Q: What does r2SCAN give for PrCu2Si2 (space group I4/mmm, #139)?
A: The cell volume per atom is 16.6 Å3/atom.